Relaxed structures from a DFT study of P on Si's site next to interstitial H in ZrSiO4 (I41/amd)

They can include metastable forms, forms that only their symmetry keeps from distorting, and reference structures, such as a clean host or a free molecule. Many lattices were held, and may come from another functional. Learned potentials proposed many of the starting structures, and made any amorphous part.

A supercell with the defect (1 H, 64 O, 1 P, 15 Si and 16 Zr atoms, charge -2), relaxed in r2SCAN:
97
Lattice="6.6228 6.6228 5.988 -6.6228 -6.6228 5.988 6.6228 -6.6228 -5.988" pbc="T T T"
O 6.627 -6.21 -4.822
Si 6.61 -4.987 -3.744
O 5.368 -4.969 -2.695
O 7.824 -4.985 -2.666
Zr 3.226 -4.947 -2.286
O 3.301 -9.48 -1.823
O 3.302 -7.038 -1.824
O 3.279 -2.866 -1.824
O 9.996 -2.866 -1.806
O 6.62 -2.89 -1.197
Si 3.323 -8.263 -0.758
Zr 6.6 -4.933 -0.75
Si 3.314 -1.651 -0.745
Si 9.947 -1.641 -0.748
O 2.088 -4.969 -0.346
O 4.514 -4.951 -0.341
O 2.114 -8.278 0.32
O 4.55 -8.287 0.298
O 4.531 -1.672 0.322
O 8.727 -1.666 0.311
O 2.112 -1.628 0.341
O 11.143 -1.63 0.347
Zr 0.017 -8.336 0.738
Si 3.302 -4.951 0.731
Zr 0.006 -1.676 0.736
Zr 6.631 -1.519 0.728
O 6.663 0.401 1.009
O 6.651 -6.152 1.133
O 0.013 -10.407 1.156
O 0.007 -6.232 1.238
O 6.623 -3.731 1.182
O 0.005 -3.775 1.254
O 3.283 -6.172 1.796
O 3.302 -3.738 1.81
O 3.358 0.454 1.845
O 9.914 0.452 1.822
Zr 3.328 -8.256 2.231
Si 6.633 -4.956 2.232
Zr 3.334 -1.641 2.242
Zr 9.922 -1.646 2.243
Si -0.003 -5.001 2.308
P 6.448 2.551 2.528
O -1.226 -8.338 2.645
O 1.227 -8.338 2.648
O -1.227 -1.649 2.675
O 1.235 -1.647 2.676
O 5.404 -1.638 2.693
O 7.857 -1.641 2.679
O -1.241 -4.984 3.343
O 1.237 -4.986 3.343
O 5.405 -4.995 3.297
O 7.842 -4.994 3.324
O 7.73 1.782 3.27
O 5.416 1.639 3.644
Si -0.001 -8.316 3.705
Zr 3.318 -4.971 3.732
Si 0.003 -1.66 3.733
Si 6.637 -1.672 3.746
Zr -3.293 -4.958 3.778
Zr 3.335 1.658 3.804
O -3.266 -7.052 4.185
O 3.297 -7.059 4.154
O 3.328 -2.871 4.172
O 3.338 -0.43 4.159
O 0.005 -7.068 4.711
O 0.002 -2.864 4.806
O 6.634 -2.922 4.792
O 0.003 -0.422 4.791
O 6.673 -0.489 4.862
O 6.64 3.721 4.989
Zr 6.636 -5.089 5.202
Si 3.348 -1.641 5.229
Zr 6.593 1.603 5.34
Zr 0.063 -5.017 5.361
O 2.183 -5.012 5.599
O -4.52 -4.999 5.684
O 4.576 -4.988 5.671
O -2.095 -4.889 5.68
O 2.081 1.67 5.672
O 4.504 1.631 5.798
O 4.557 -1.655 6.301
O 2.137 -1.545 6.29
Si 3.337 -4.966 6.724
Zr 0.052 -1.607 6.681
Si -3.299 -4.95 6.764
Si 3.256 1.662 6.793
O 0.542 -3.631 7.048
H -1.221 -4.449 7.689
O -3.363 -3.738 7.844
O 3.329 -3.735 7.781
O 3.257 2.888 7.847
O 3.27 0.447 7.859
Zr 3.292 -1.638 8.231
O -1.266 -1.46 8.611
O 1.25 -1.57 8.66
Si -0.042 -1.915 9.639
O -0.021 -0.56 10.756

A supercell with the defect (1 H, 64 O, 1 P, 15 Si and 16 Zr atoms, charge -2), relaxed in HSE06:
97
Lattice="6.6228 6.6228 5.988 -6.6228 -6.6228 5.988 6.6228 -6.6228 -5.988" pbc="T T T"
O 6.632 -6.203 -4.829
Si 6.61 -4.984 -3.746
O 5.368 -4.97 -2.695
O 7.819 -4.972 -2.664
Zr 3.227 -4.947 -2.287
O 3.311 -9.475 -1.821
O 3.294 -7.038 -1.832
O 3.279 -2.865 -1.827
O 9.979 -2.856 -1.809
O 6.615 -2.891 -1.2
Si 3.319 -8.257 -0.758
Zr 6.597 -4.933 -0.749
Si 3.313 -1.652 -0.744
Si 9.946 -1.636 -0.748
O 2.086 -4.967 -0.354
O 4.508 -4.951 -0.346
O 2.115 -8.279 0.324
O 4.543 -8.266 0.3
O 4.527 -1.665 0.325
O 8.733 -1.673 0.317
O 2.115 -1.629 0.345
O 11.141 -1.631 0.347
Zr 0.011 -8.333 0.732
Si 3.297 -4.948 0.729
Zr 0.008 -1.67 0.731
Zr 6.636 -1.53 0.709
O 6.738 0.369 0.949
O 0.01 -10.409 1.147
O 6.65 -6.152 1.135
O 0.007 -6.228 1.237
O 0.005 -3.774 1.249
O 6.622 -3.741 1.177
H 5.544 1.878 1.737
O 3.28 -6.163 1.801
O 3.302 -3.737 1.811
O 9.913 0.458 1.822
O 3.359 0.461 1.856
Zr 3.328 -8.253 2.232
Si 6.633 -4.958 2.236
Zr 3.336 -1.632 2.243
Zr 9.917 -1.644 2.242
Si -0.007 -4.999 2.306
P 6.463 2.539 2.526
O 1.221 -8.351 2.632
O -1.23 -8.349 2.629
O -1.226 -1.638 2.663
O 1.231 -1.64 2.666
O 5.409 -1.623 2.684
O 7.857 -1.645 2.68
O -1.243 -4.982 3.34
O 1.232 -4.982 3.344
O 5.408 -4.99 3.305
O 7.835 -4.99 3.339
O 7.72 1.777 3.266
Si -0.006 -8.326 3.691
Zr 3.321 -4.964 3.729
Si 0 -1.651 3.723
Si 6.637 -1.662 3.744
O 5.378 1.682 3.713
Zr -3.293 -4.956 3.788
Zr 3.34 1.666 3.826
O -3.273 -7.056 4.183
O 3.291 -7.054 4.154
O 3.332 -2.862 4.162
O 3.329 -0.429 4.161
O -0.004 -7.076 4.684
O -0.004 -2.853 4.795
O 6.628 -2.909 4.796
O 0.002 -0.417 4.789
O 6.669 -0.483 4.866
O 6.643 3.73 4.982
Zr 6.64 -5.075 5.206
Si 3.343 -1.639 5.23
Zr 0.075 -5.024 5.339
Zr 6.576 1.614 5.351
O 2.191 -4.985 5.591
O -4.503 -4.983 5.69
O 4.576 -4.984 5.669
O -2.079 -4.905 5.683
O 2.074 1.674 5.678
O 4.492 1.627 5.84
O 4.548 -1.652 6.306
O 2.135 -1.554 6.295
Si 3.339 -4.961 6.723
Zr 0.042 -1.605 6.669
Si -3.279 -4.947 6.771
Si 3.236 1.662 6.813
O 0.487 -3.612 7.026
O -3.295 -3.733 7.85
O 3.32 -3.737 7.788
O 3.242 0.448 7.879
O 3.239 2.886 7.869
Zr 3.284 -1.636 8.232
O -1.27 -1.463 8.614
O 1.24 -1.586 8.654
Si -0.047 -1.894 9.644
O -0.02 -0.553 10.763

A supercell with the defect (1 H, 64 O, 1 P, 15 Si and 16 Zr atoms, charge -2), relaxed in PBEsol:
97
Lattice="6.6228 6.6228 5.988 -6.6228 -6.6228 5.988 6.6228 -6.6228 -5.988" pbc="T T T"
O 6.627 -6.215 -4.832
Si 6.609 -4.989 -3.743
O 5.366 -4.968 -2.682
O 7.826 -4.99 -2.653
Zr 3.222 -4.948 -2.284
O 3.296 -9.483 -1.836
O 3.304 -7.036 -1.834
O 3.281 -2.868 -1.834
O 10.003 -2.87 -1.818
O 6.622 -2.889 -1.182
Si 3.323 -8.265 -0.758
Zr 6.601 -4.934 -0.751
Si 3.316 -1.65 -0.744
Si 9.95 -1.64 -0.748
O 2.086 -4.971 -0.353
O 4.517 -4.952 -0.352
O 2.112 -8.275 0.332
O 4.553 -8.295 0.309
O 4.534 -1.669 0.335
O 8.724 -1.66 0.322
O 2.11 -1.629 0.353
O 11.147 -1.629 0.36
Zr 0.018 -8.337 0.741
Si 3.305 -4.952 0.733
Zr 0.007 -1.678 0.739
Zr 6.631 -1.509 0.735
O 6.636 0.42 1.023
O 0.016 -10.407 1.145
O 6.654 -6.154 1.121
O 0.006 -6.236 1.226
O 0.005 -3.774 1.243
O 6.622 -3.725 1.169
O 3.284 -6.175 1.809
O 3.306 -3.736 1.822
O 9.914 0.449 1.834
O 3.358 0.451 1.856
Zr 3.329 -8.258 2.231
Si 6.635 -4.953 2.229
Zr 3.333 -1.643 2.243
Zr 9.923 -1.645 2.243
Si -0.002 -5.004 2.308
P 6.438 2.553 2.527
O -1.226 -8.335 2.637
O 1.232 -8.333 2.641
O -1.229 -1.654 2.667
O 1.238 -1.652 2.668
O 5.401 -1.642 2.683
O 7.857 -1.638 2.667
O 5.406 -4.997 3.308
O 7.848 -4.994 3.331
O 7.739 1.785 3.291
O -1.241 -4.985 3.356
O 1.242 -4.987 3.353
O 5.425 1.624 3.623
Si 0.001 -8.313 3.71
Zr 3.32 -4.973 3.732
Si 0.003 -1.664 3.736
Si 6.637 -1.677 3.748
Zr -3.294 -4.959 3.773
Zr 3.332 1.657 3.797
O 3.301 -7.058 4.141
O 3.338 -0.429 4.148
O -3.263 -7.049 4.173
O 3.327 -2.875 4.162
O 0.01 -7.061 4.731
O 0.004 -2.871 4.824
O 6.638 -2.929 4.805
O 0.003 -0.423 4.805
O 6.672 -0.489 4.873
O 6.638 3.713 5
Zr 6.638 -5.093 5.202
Si 3.349 -1.642 5.23
Zr 6.601 1.601 5.334
Zr 0.058 -5.015 5.362
O 2.179 -5.02 5.59
O -4.523 -5.006 5.669
O 4.577 -4.988 5.659
O -2.095 -4.883 5.666
O 2.081 1.67 5.657
O 4.509 1.632 5.769
O 4.561 -1.658 6.313
O 2.136 -1.545 6.302
Si 3.337 -4.966 6.725
Zr 0.053 -1.611 6.687
Si -3.301 -4.951 6.763
Si 3.262 1.662 6.785
O 0.554 -3.643 7.047
H -1.285 -4.353 7.673
O 3.331 -3.732 7.793
O -3.393 -3.737 7.856
O 3.28 0.445 7.864
O 3.263 2.891 7.851
Zr 3.295 -1.639 8.23
O 1.255 -1.566 8.648
O -1.264 -1.461 8.595
Si -0.039 -1.924 9.637
O -0.02 -0.564 10.763

A supercell with the defect (1 H, 64 O, 1 P, 15 Si and 16 Zr atoms, charge -2), relaxed in RPBE:
97
Lattice="6.6228 6.6228 5.988 -6.6228 -6.6228 5.988 6.6228 -6.6228 -5.988" pbc="T T T"
O 6.624 -6.223 -4.821
Si 6.608 -4.992 -3.743
O 5.362 -4.969 -2.689
O 7.829 -5.001 -2.66
Zr 3.218 -4.949 -2.284
O 3.286 -9.489 -1.83
O 3.31 -7.034 -1.822
O 3.278 -2.872 -1.826
O 10.015 -2.879 -1.811
O 6.626 -2.891 -1.189
Si 3.323 -8.268 -0.758
Zr 6.6 -4.93 -0.751
Si 3.318 -1.651 -0.744
Si 9.95 -1.646 -0.748
O 2.083 -4.973 -0.34
O 4.523 -4.951 -0.341
O 2.108 -8.273 0.324
O 4.557 -8.31 0.301
O 4.54 -1.681 0.328
O 8.717 -1.662 0.31
O 2.108 -1.626 0.345
O 11.149 -1.628 0.353
Zr 0.02 -8.341 0.743
Si 3.307 -4.953 0.734
Zr 0.007 -1.684 0.741
Zr 6.629 -1.497 0.744
O 6.652 -6.154 1.125
O 6.599 0.435 1.054
O 0.018 -10.404 1.156
O 0.005 -6.241 1.232
O 6.624 -3.715 1.179
O 0.005 -3.773 1.25
O 3.287 -6.183 1.798
O 3.304 -3.735 1.816
O 3.364 0.444 1.841
O 9.911 0.444 1.828
Zr 3.331 -8.261 2.23
Si 6.635 -4.95 2.227
Zr 3.334 -1.647 2.243
Zr 9.924 -1.645 2.243
Si -0.001 -5.006 2.306
P 6.433 2.571 2.527
O -1.228 -8.333 2.65
O 1.238 -8.327 2.656
O -1.234 -1.662 2.679
O 1.242 -1.656 2.68
O 5.397 -1.646 2.697
O 7.86 -1.63 2.674
O -1.242 -4.985 3.349
O 1.246 -4.989 3.344
O 5.402 -4.999 3.297
O 7.854 -4.999 3.316
O 7.748 1.779 3.29
O 5.435 1.596 3.576
Si 0.002 -8.308 3.716
Zr 3.318 -4.978 3.732
Si 0.003 -1.669 3.739
Zr -3.292 -4.96 3.771
Si 6.638 -1.682 3.75
Zr 3.329 1.653 3.786
O 3.302 -7.061 4.148
O -3.251 -7.045 4.184
O 3.324 -2.884 4.175
O 3.34 -0.428 4.154
O 0.007 -7.055 4.734
O 0.005 -2.879 4.821
O 6.643 -2.94 4.794
O -0.002 -0.423 4.799
O 6.675 -0.491 4.865
O 6.637 3.709 4.999
Zr 6.636 -5.106 5.196
Si 3.349 -1.645 5.229
Zr 6.606 1.594 5.323
Zr 0.052 -5.013 5.372
O 2.175 -5.038 5.598
O -4.531 -5.02 5.671
O 4.581 -4.991 5.667
O -2.096 -4.867 5.678
O 2.082 1.669 5.662
O 4.519 1.633 5.759
O 4.566 -1.658 6.303
O 2.131 -1.541 6.291
Si 3.338 -4.969 6.725
Zr 0.052 -1.609 6.688
Si -3.311 -4.953 6.759
Si 3.272 1.662 6.776
O 0.578 -3.652 7.061
H -1.323 -4.181 7.693
O -3.435 -3.739 7.844
O 3.339 -3.728 7.78
O 3.294 0.442 7.848
O 3.271 2.894 7.835
Zr 3.297 -1.638 8.23
O -1.263 -1.456 8.603
O 1.264 -1.55 8.661
Si -0.035 -1.933 9.634
O -0.021 -0.564 10.755
